Computed values

Calculations on I4/m Ti5Te4(100) on P63/mmc La(0001) with r2SCAN+rVV10 yield a separation work of 1.41 J/m2, a shortest film–substrate distance of 2.99 angstrom and a Φ(film) − Φ(substrate) of 0.430 eV.

Calculations on a Fm-3m SrO(100)/P2/c ScNbO4(110) stack with r2SCAN+rVV10 yield a separation work of 0.913 J/m2, a shortest film–substrate distance of 1.92 angstrom and a dipole potential step across the interface of -1.31 eV.

With r2SCAN+rVV10, we obtain for a P63/mmc GaSe(0001)/C2/c Ta2O5(110) stack a separation work of 0.414 J/m2, a shortest film–substrate distance of 2.90 angstrom and a dipole potential step across the interface of -0.832 eV.

Calculations on P-4m2 AlGaAs2(100) [zincblende (110)] on Cmcm Sr2Ta2O7(010) with r2SCAN+rVV10 yield a separation work of 1.17 J/m2, a shortest film–substrate distance of 1.89 angstrom and a dipole potential step across the interface of 1.87 eV.

With r2SCAN+rVV10, we obtain for a Fm-3m NaCl(100)/Fm-3m K2Pt(110) stack, lattice match 3 a separation work of 0.295 J/m2, a shortest film–substrate distance of 2.96 angstrom and a dipole potential step across the interface of 0.384 eV.

With r2SCAN+rVV10, we obtain for a F-43m InP(110)/I-42d CuGaS2(101) stack, lattice match 2 a separation work of 0.915 J/m2, a shortest film–substrate distance of 2.17 angstrom and a dipole potential step across the interface of -0.150 eV.

With r2SCAN+rVV10, we obtain for a P63/mmc SrIn2P2(0001)/R-3m Ca2PI(0001) stack, lattice match 2 a separation work of 0.569 J/m2, a shortest film–substrate distance of 2.88 angstrom and a dipole potential step across the interface of 0.211 eV.

With r2SCAN+rVV10, we obtain for an Im-3m Na(110)/P6422 TaSi2(0001) stack a separation work of 1.13 J/m2, a shortest film–substrate distance of 2.86 angstrom and a Φ(film) − Φ(substrate) of -1.31 eV.